First-principles data

rutile GeO$_2$, arsenic at the germanium position, 1×10²⁰ cm⁻³ of defects in the +1 charge state, neglecting phonon-carrier scattering
functional: PBEsol (partly with r2SCAN force constants) + T-matrix and Boltzmann transport
remark: the same calculation in r2SCAN missed its lab check on dopants that give free carriers; the defect's scattering is probably a little low; the change in the bonds probably reaches beyond the atoms calculated
κ$_{lat}$ perpendicular to c at 300 K: 35.8 W/m-K
phonon thermal conductivity parallel to the c-axis at T = 300 K: 58.5 W/m-K

4H-SiC [P6$_3$mc, No. 186], zinc at the carbon position, 4H, hexagonal carbon site, -1 charge state with 1 unpaired electron, defect density 1e20 cm⁻³, electron-phonon scattering neglected, isotropic average
functional: r2SCAN + T-matrix and Boltzmann transport
remark: this method missed its lab check on dopants that give free carriers; leaves out scattering by the defect's spin or reorientation; rough, as its electronic state depends on the k-points
LTC at 300 K with the defect modelled solely by its mass difference ΔM: 215 W/m-K

C [Fd$\bar{3}$m, No. 227], substitutional nitrogen dopant, defects of charge -1, ignoring scattering from mobile carriers
functional: r2SCAN + T-matrix and Boltzmann transport
remark: this method missed its lab check on dopants that give free carriers
κ$_{lat}$(300 K) at a defect concentration of 1×10¹⁷ cm⁻³: 2330 W/m-K
k$_L$ (300 K, defect conc. 1e18 cm⁻³): 2260 W/m-K
lattice thermal conductivity at 300 K for a defect concentration of 1 × 10¹⁹ cm⁻³: 1830 W/m-K
κ$_{ph}$ (T = 300 K, N$_{def}$ = 1 × 10²⁰ cm⁻³): 924 W/m-K
κ$_L$ at 300 K with 1 × 10²¹ defects/cm³: 355 W/m-K

bixbyite In2O3 [Ia-3], Ge on In's site, S6-symmetric In site, charge +1, no free-carrier scattering, 1e20 defects/cm³
functional: r2SCAN + T-matrix and Boltzmann transport
remark: this method missed its lab check on dopants that give free carriers; the defect's scattering is probably a little low
lattice thermal conductivity at 300 K with a boundary scattering length of 20 nm: 3.64 W/m-K
lattice thermal conductivity at 300 K with a boundary scattering length of 100 nm: 6.08 W/m-K
lattice thermal conductivity at 300 K with a boundary scattering length of 1000 nm: 10.3 W/m-K

diamond cubic Si [Fd-3m], F on Si's site, charge +1, F relaxed off the site, no free-carrier scattering, 1e20 defects/cm³
functional: r2SCAN + T-matrix and Boltzmann transport
remark: this method missed its lab check on dopants that give free carriers; rough, as an atom is too loosely held to be harmonic
LTC at 300 K with the defect modelled solely by its mass difference ΔM: 157 W/m-K
phonon thermal conductivity at 300 K with defect-induced force-constant changes but no mass difference: 44.9 W/m-K

Al1 N1, interstitial iron, defects of charge +2, no scattering by free electrons or holes, mean over crystal directions
functional: r2SCAN + T-matrix and Boltzmann transport
remark: this method missed its lab check on dopants that give free carriers; the defect's scattering is probably a little low
κ$_{lat}$(300 K) at a defect concentration of 1×10¹⁷ cm⁻³: 344 W/m-K
k$_L$ (300 K, defect conc. 1e18 cm⁻³): 340 W/m-K
lattice thermal conductivity at 300 K for a defect concentration of 1 × 10¹⁹ cm⁻³: 303 W/m-K
κ$_{ph}$ (T = 300 K, N$_{def}$ = 1 × 10²⁰ cm⁻³): 171 W/m-K
κ$_L$ at 300 K with 1 × 10²¹ defects/cm³: 56.4 W/m-K

Ga1 P1, interstitial oxygen, 1×10²⁰ cm⁻³ of defects in the -2 charge state, neglecting phonon-carrier scattering
functional: r2SCAN + T-matrix and Boltzmann transport
remark: this method missed its lab check on dopants that give free carriers; the defect's scattering is probably a little low
lattice thermal conductivity at 300 K with defect scattering from force-constant changes only (defect mass neglected): 41.6 W/m-K

O1 Zn1, nickel at the zinc position, 1 × 10^20 defects per cm^3, each with charge +1 and 3 unpaired electrons, no scattering by free carriers, mean over crystal directions
functional: r2SCAN + T-matrix and Boltzmann transport
remark: this method missed its lab check on dopants that give free carriers; leaves out scattering by the defect's spin or reorientation
LTC at 300 K with the defect modelled solely by its mass difference ΔM: 47.9 W/m-K

Ga1 In1 O4 Zn1 [R3m, No. 160], boron at the zinc position, ordered structure, charge state +1, phonon-carrier scattering neglected, directionally averaged
functional: HSE06 (partly with r2SCAN force constants) + T-matrix and Boltzmann transport
remark: the same calculation in r2SCAN missed its lab check on dopants that give free carriers; the defect's scattering is probably a little low; the real, disordered material conducts heat much less well
κ$_{lat}$(300 K) at a defect concentration of 1×10¹⁷ cm⁻³: 25.4 W/m-K
k$_L$ (300 K, defect conc. 1e18 cm⁻³): 25.2 W/m-K
lattice thermal conductivity at 300 K for a defect concentration of 1 × 10¹⁹ cm⁻³: 24.0 W/m-K
κ$_{ph}$ (T = 300 K, N$_{def}$ = 1 × 10²⁰ cm⁻³): 18.8 W/m-K
κ$_L$ at 300 K with 1 × 10²¹ defects/cm³: 10.7 W/m-K

beta-Si3N4 [P63/m], interstitial O, neutral, averaged over directions
functional: HSE06 (partly with r2SCAN force constants) + T-matrix and Boltzmann transport
remark: the same calculation in r2SCAN missed its lab check; this method makes the pure crystal's conductivity far too high
κ$_{lat}$(300 K) at a defect concentration of 1×10¹⁷ cm⁻³: 204 W/m-K
k$_L$ (300 K, defect conc. 1e18 cm⁻³): 203 W/m-K
lattice thermal conductivity at 300 K for a defect concentration of 1 × 10¹⁹ cm⁻³: 189 W/m-K
κ$_{ph}$ (T = 300 K, N$_{def}$ = 1 × 10²⁰ cm⁻³): 134 W/m-K
κ$_L$ at 300 K with 1 × 10²¹ defects/cm³: 66.5 W/m-K

cubic BAs, antimony at the boron position, q = +1, 1 unpaired spin, without phonon-carrier scattering
functional: HSE06 (partly with r2SCAN force constants) + T-matrix and Boltzmann transport
remark: the same calculation in r2SCAN missed its lab check on dopants that give free carriers; leaves out scattering by the defect's spin or reorientation; from a small supercell, whose images affect the defect strongly
κ$_{lat}$(300 K) at a defect concentration of 1×10¹⁷ cm⁻³: 1580 W/m-K
k$_L$ (300 K, defect conc. 1e18 cm⁻³): 1300 W/m-K
lattice thermal conductivity at 300 K for a defect concentration of 1 × 10¹⁹ cm⁻³: 529 W/m-K
κ$_{ph}$ (T = 300 K, N$_{def}$ = 1 × 10²⁰ cm⁻³): 116 W/m-K

zinc-blende InP [F-43m], As on In's site, neutral, 1e20 defects/cm³
functional: r2SCAN + T-matrix and Boltzmann transport
remark: this method missed its lab check
lattice thermal conductivity at 300 K with a boundary scattering length of 20 nm: 3.49 W/m-K
lattice thermal conductivity at 300 K with a boundary scattering length of 100 nm: 6.61 W/m-K
lattice thermal conductivity at 300 K with a boundary scattering length of 1000 nm: 10.3 W/m-K